{"compound": "electron-induced heterolytic cleavage Si2H5 → SiH3SiH⁺ + H⁻ in the gas phase", "method": "PBE0-D3(BJ)//ωB97X-D3(BJ)", "remark": "not checked against measurements", "E_th (thermochemical, 0 K) [eV]": 10.66}
{"compound": "polar orthorhombic (Pca21) Hf0.5Zr0.5O2 with Y on 12.5% of the cation sites and Ta on 12.5% of the cation sites", "system": "stress-free, one quasi-random Hf12Zr12Y4Ta4O64 cell", "method": "r2SCAN+rVV10", "cell volume normalised by the number of cation sites [Å³]": 33.82, "average polar distortion amplitude per anion, measured from the fluorite positions [Å]": 0.285}
{"compound": "adsorbed CH3CH2CH3 on Al/Rh-terminated RhAl(110)", "method": "optB88-vdW//rev-vdW-DF2", "remark": "the same calculation in rev-vdW-DF2 missed its lab check", "ΔE_ads (negative for stable adsorption) [eV]": -0.43, "reaction energy of formation from gaseous CH4 and gaseous H2 [eV]": 0.90}
{"compound": "gas-phase reaction SbCl2(OH) → SbCl2 + OH", "method": "r2SCAN-D4//PBE0-D3(BJ)", "remark": "not checked against measurements", "bond dissociation enthalpy, ΔH_298 [kJ/mol]": 347.7}
{"compound": "clean (-111) facet of monoclinic HfO2", "system": "reaction Hf(NEtMe)4 → Hf(NEtMe)3* + NEtMe* (dissociative adsorption), 1.31 nm² slab cell", "method": "HSE06-D3(BJ)//r2SCAN+rVV10", "remark": "not checked against measurements", "product energy referenced to the separated reactants [eV]": -3.73, "energy of reaction from isolated reactants to product, at the best site identified [eV]": -4.50}
{"compound": "electron-attachment-induced fragmentation of vapor-phase SeHF into SeF⁻ and neutral H", "method": "PBE0-D3(BJ)//ωB97X-D3(BJ)", "remark": "not checked against measurements", "E_th (thermochemical, 0 K) [eV]": 0.82}
{"compound": "silicon vacancy defect on the (111) surface (Si termination) of B20-structured RhSi", "system": "unreconstructed surface, lowest-energy termination", "method": "DFT (PBEsol)", "remark": "the same calculation in r2SCAN missed its lab check on pure metals' adatoms; this ideal face wouldn't be stable in equilibrium", "migration energy [eV]": 1.16, "effective diffusion barrier, formation energy plus migration barrier, stoichiometric crystal at 300 °C [eV]": 1.63}
{"compound": "H3O⁺-mediated hydrolysis of the Si–O bond of Si(OH)F2-OH in water", "system": "3 additional explicit water molecules, 1 M etchant, associative mechanism", "method": "DLPNO-CCSD(T)/CBS//B3LYP-D4 plus ωB97M-V/SMD solvation", "remark": "this method missed its lab check; probably too high, as the hydronium must stay beside the bond", "ΔG(separated reactants → product complex) at 25 °C [kJ/mol]": 32.0}
{"compound": "beta-Si3N4", "system": "nitrogen-site phosphorus (P_N), N site with 3 Si ligands, mean bond length 1.73 Å, net spin moment 1 μB when the charge is +1 and 0 μB when it is 0, metastable geometry at charge 0", "method": "DD-r2SCAN", "remark": "one charge is never the lowest (negative U); such values missed their lab check", "free-to-bound emission linewidth at 0 K (electron capture in charge state +1) [eV]": 0.63, "emission linewidth at 0 K for hole capture by the 0 charge state [eV]": 0.59}
{"compound": "hydroxylated α-cristobalite SiO2(101) (single silanols, 4.9 OH/nm²)", "system": "C atom (in C10H25HfN2O; bonded to 2 H, N and C; one of 2 alike) of the adsorbed product of the step O-Hf(NEtMe)3* + tBuOH → O-Hf(NEtMe)2(OtBu)* + HNEtMe (earlier: Hf(NEtMe)4 binds at O-H and loses NEtMe as HNEtMe), surface coverage 0.61 nm⁻²", "method": "PBEsol ΔSCF on r2SCAN+rVV10 geometries", "remark": "not checked against measurements; the product may have lower forms", "XPS chemical shift of C 1s vs. C bonded to 2 H, N and C in Hf(NEtMe)4(g) [eV]": -0.28}
{"compound": "F_O in a-InGaZnO4 (cooling rate 3 K/ps)", "system": "fourfold-coordinated O site, originally 1.85 Å from Ga, 1.96 Å from Zn, 2.16 and 2.38 Å from two In", "method": "DFT (r2SCAN)", "remark": "a learned potential made the glass; not checked against measurements; one site in one model", "O-vacancy filling reaction energy vs. ½F2 (q_empty = 0, q_filled = +1, E_F at CBM, favorable below zero) [eV]": -4.08, "O-vacancy filling reaction energy vs. ½F2 (q_empty = +2, q_filled = +1, E_F at CBM, favorable below zero) [eV]": -5.33}
{"compound": "am-Al2O3 with 7.2 F per nm² of surface", "system": "ligand transfer F* + SnCl4 → Cl* + SnFCl3, which hands Cl to a top Al atom (originally bonded to 2 O and 2 F), lateral cell area of 1.11 nm²", "method": "rev-vdW-DF2//r2SCAN+rVV10", "remark": "not checked against measurements; one patch of a glass that a learned potential made; the surface is metastable, as it has a lower form", "binding energy of the reactant on the surface before reaction (negative if bound) [eV]": -0.49, "ΔE_rxn (separated reactants → separated products) [eV]": 0.58, "energy change from the separated reactants to the products as adsorbed, desorption not included [eV]": -0.38, "E_des of the gaseous product [eV]": 0.96}
{"compound": "the aqueous cleavage of the W-O bond of WO2(OH)-OWO2OH (a cluster model of WO3) by Cl⁻", "system": "3 further explicit waters, etchant at 1 mol/L, a path on which the metal first binds the new group", "method": "ωB97M-V/C-PCM//B3LYP-D4", "remark": "this method missed its lab check; includes the metal's uptake of water; the metal may hold too few waters; forms with a further bridge, which can be much lower, were left out", "ΔG(separated reactants → product complex) at 25 °C [kJ/mol]": -10.3}
{"compound": "gaseous ScF⁻", "system": "doublet, anion of: scandium monofluoride", "method": "ωB97X-D3(BJ)", "zero point energy (ZPE) [eV]": 0.035, "vibrational wavenumber in the harmonic approximation [cm⁻¹]": 564}
{"compound": "amorphous In-Ga-Zn-O (In:Ga:Zn = 1:4:1)", "system": "In atom (neighbours O at 2.10, 2.10, 2.12, 2.14 and 2.17 Å; nearest metal Ga at 3.26 Å; 4.43 Å from the defect) at an O vacancy (charge +1; the missing O was bonded to 3 Ga and 1 Zn; nearest metals Ga at 1.7 Å, Ga at 2.0 Å, Ga at 2.4 Å, Zn at 2.6 Å and Ga at 3.6 Å)", "method": "HSE06 on r2SCAN geometries", "remark": "not checked against measurements; a learned potential made the glass; this method's Ga and In couplings were 30 to 70% too small in two measured radicals; the isotropic part lacks core polarization; this form is never the stable one in HSE06", "Fermi contact term for ¹¹⁵In [MHz]": 90.0, "principal hyperfine parameter A_ii of ¹¹⁵In (smallest in magnitude) [MHz]": 88.0, "¹¹⁵In HFCC (intermediate-magnitude principal component) [MHz]": 88.0, "largest-magnitude eigenvalue of the In-115 hyperfine matrix [MHz]": 93.0}
{"compound": "gaseous PCl2(NEt2)", "system": "name: dichloro(diethylamino)phosphine", "method": "ωB97X-D3(BJ)", "zero point energy (ZPE) [eV]": 3.942}
{"compound": "homogeneous gas-phase silylation step SiH(CH3)3 + Si2H6 → CH3Si(CH3)2SiH3 + SiH4", "method": "ωB97M-V//ωB97X-D3(BJ)", "ratio of the Eckart tunneling-corrected to the uncorrected rate constant for the highest TS at 100 °C": 1.1, "ratio of the Eckart tunneling-corrected to the uncorrected rate constant for the highest TS at 200 °C": 1.1, "ratio of the Eckart tunneling-corrected to the uncorrected rate constant for the highest TS at 300 °C": 1, "ratio of the Eckart tunneling-corrected to the uncorrected rate constant for the highest TS at 400 °C": 1}
{"compound": "one Ru atom on a perfect GaSe monolayer without a substrate", "system": "at its landing site", "method": "r2SCAN+rVV10", "net atomic charge of Ru from Bader analysis [e]": 0.22, "μ_Ru (Hirshfeld) [Bohr magnetons]": 1.76, "net spin moment [Bohr magnetons]": 2, "shortest Ru–Se interatomic distance [Å]": 2.55}
{"compound": "reaction CHC* → CH* + C* on Si-terminated ZrSi2(021) (axes c < a < b)", "method": "harmonic transition-state theory on rev-vdW-DF2", "remark": "this method missed its lab check on barriers", "log10 of the forward rate constant in s⁻¹ at 200 °C": 1.4, "log10 of the forward rate constant in s⁻¹ at 300 °C": 3.5, "log10 of the forward rate constant in s⁻¹ at 400 °C": 4.9, "log10 of the backward rate constant in site⁻¹ s⁻¹ at 300 °C and unit coverages": -3.0}
{"compound": "aqueous NbO(OH)2-ONbO(OH)2 + H3PO4 reaction (Nb–O cleavage, Nb2O5 cluster model)", "system": "3 added explicit waters, c(etchant) = 1 mol/L, via initial addition of the new group to the metal", "method": "ωB97M-V/SMD//B3LYP-D4", "remark": "this method missed its lab check; rough, as its top isn't a saddle; the metal has fewer neighbors than in many solids, so may react far more easily than its film; the metal may hold too few waters; ωB97M-V's barriers on metals are below measured ones; forms with a further bridge, which can be much lower, were left out", "Gibbs free energy barrier at 25 °C (largest rise from the reactants or any preceding minimum) [kJ/mol]": 41.9, "decadic logarithm of the Eyring–Polanyi rate per bond in s⁻¹ at 25 °C with etchant at 1 mol dm⁻³": 5.4}
{"compound": "bare Cu(111) slab", "system": "reaction [C4H9S]* + Hf(OtBu)4 → OtBu* + [C4H9S]Hf(OtBu)3* (Hf(OtBu)4 = tetrakis(tert-butoxo)hafnium) at a full inhibitor layer of butanethiol (bound by BuSH → C4H9S* + ½ H2; 6.1 per nm²), lateral cell area: 1.48 nm²", "method": "r2SCAN+rVV10", "remark": "a surface atom is drawn up, over an unknown barrier; an inhibitor lifts off the surface, over an unknown barrier; an unconfirmed saddle", "QTAIM charge of the reacting Cu atom at the transition state [e]": 0.48, "QTAIM charge of the reacting S atom at the transition state [e]": -0.53, "QTAIM charge of the reacting Hf atom at the transition state [e]": 2.51, "QTAIM charge of the reacting O atom at the transition state [e]": -1.16}
{"compound": "isolated slab with 6 metal-atom layers built from bulk ferroelectric Pca21 Hf0.5Zr0.5O2 in the (100) orientation", "system": "polar c axis, alternating Hf/Zr planes, 2 × (O → NH) per 26 Å² surface cell on each side", "method": "one-shot HSE06 on r2SCAN+rVV10 orbitals and geometries", "remark": "not checked against measurements", "surface energy γ (mean of both faces, relative to the crystal and free NH3 and H2O at 0 K) [J/m^2]": 2.73, "ΔE vs. bulk m-phase (P21/c) and free NH3 and H2O at 0 K [meV per cation]": 791.6, "bulk energy difference ΔE, parent phase minus monoclinic (P21/c) phase [meV per cation]": 66.1, "ΔE per O → NH substitution vs. the bare slab (NH3 in, H2O out, negative if favorable) [eV]": 1.021}
{"compound": "bare W(110) slab", "system": "reaction SiH3(NSi2H6) → SiH2(NSi2H6)* + H*, lateral cell area: 1.13 nm²", "method": "optB88-vdW//r2SCAN+rVV10", "remark": "r2SCAN+rVV10 missed its lab check on barriers", "reaction barrier from the adsorbed state [eV]": 0.00, "E_TS relative to the separated reactants [eV]": -5.37}
{"compound": "Y5Pt3", "space_group": "P63/mcm", "system": "DFT-r2SCAN optimised crystal structure", "method": "HSE06 + Boltzmann transport with a constant mean free path", "remark": "the same calculation in r2SCAN missed its lab check; the mean Hall coefficient's sign depends on the scattering that is assumed; so anisotropic that a polycrystal's value can lie far from the mean", "apparent carrier density 1/(e·abs(⟨R_H⟩)) at 295 K [×10²² cm⁻³]": 3.74, "Hall mobility at 295 K normalized to a 1 nm mean free path [cm2/V·s]": 0.834}
{"compound": "gaseous Fe(O2CH)2⁺", "system": "sextet, cation of: bis(formato)iron", "method": "ωB97X-D3(BJ)", "distance from the iron centre to a ligand oxygen atom [Å]": 1.944, "smallest O–Fe–O bond angle [deg]": 68, "maximum bond angle θ(O-Fe-O) [deg]": 134}
{"compound": "wurtzite AlN with Sc on 27.1% of the cation sites", "system": "(0001) film at -1% biaxial strain, one quasi-random Al35Sc13N48 cell, lowest unconstrained path found for polarization reversal in 48 formula units", "method": "r2SCAN+rVV10", "remark": "not checked against measurements", "energy barrier to polarisation reversal, ΔE_b [meV per formula unit]": 81.8}
{"compound": "adsorbate-free monoclinic ZrO2(-111) surface", "system": "ordered monolayer of the thiol C6H6S (R-SH → RS* + H*, R = phenyl, H* on a surface anion), molecular coverage 2.25 nm⁻², 1 per periodic cell", "method": "rev-vdW-DF2", "remark": "this kind of calculation missed its lab check; such tilts were far too large", "chain tilt angle from the surface normal [deg]": 57}
{"compound": "amorphous Ga-Zn-O with Ga:Zn = 1:2", "system": "O atom (bonded to 2 Ga and 2 Zn; 3.05 Å from the defect) at interstitial H (charge -1; as a hydroxyl; nearest metals Ga at 2.3 Å, Zn at 2.4 Å, Ga at 2.7 Å, Ga at 2.8 Å and Zn at 2.9 Å)", "method": "LAK on r2SCAN geometries", "remark": "such values missed their lab check; a learned potential made the glass; metals trap two of the electrons, and in HSE06 such forms are almost never as stable as charge +1; the sign means little, as η is near 1", "¹⁷O quadrupolar coupling constant C_Q [MHz]": 3.54}
{"compound": "ZrFCl2 → ZrFCl + Cl (gas phase)", "method": "ωB97M-V//ωB97X-D3(BJ)", "remark": "not checked against measurements", "bond dissociation energy (BDE) at 0 K [eV]": 5.36}
{"compound": "bare Mo(110) slab", "system": "reaction [C6H17N2Si]* + HfCl4 → Cl* + [C6H17N2Si]HfCl3* at a full inhibitor layer of bis(dimethylamino)dimethylsilane (bound by SiMe2(NMe2)2 → SiC6H17N2* + ½ H2; 2.0 per nm²), lateral cell area: 1.54 nm²", "method": "r2SCAN+rVV10", "remark": "not checked against measurements; an unconfirmed saddle", "E_TS relative to the separated reactants [eV]": 0.22, "reaction barrier from the adsorbed state [eV]": 0.73}
{"compound": "a shorted capacitor of wurtzite Al0.67Sc0.33N (0001) between Pt(111) electrodes", "system": "8 cation planes thick, ordered alloy with zigzag chains of the rarer cation, fcc Pt strained to fit the film, abrupt single-domain model, with 2/3 N added for each outermost cation at its top interface", "method": "PBEsol with a finer k-mesh on r2SCAN+rVV10 geometries", "remark": "not checked against measurements; an electrode reconstructed", "energy per unit area for upward polarization relative to downward [J/m^2]": -0.64}
{"compound": "Co on the Si site at the (011) twin boundary in C54 TiSi2", "system": "one solute per 1.13 nm² of boundary, lattice parameters ordered a < b < c", "method": "DFT (PBEsol)", "remark": "not checked against measurements", "effect of solute on work of separation, per solute atom, Rice-Wang (positive = cohesion-enhancing, negative = embrittling), ground-state solute site on either fracture surface [eV]": -1.29}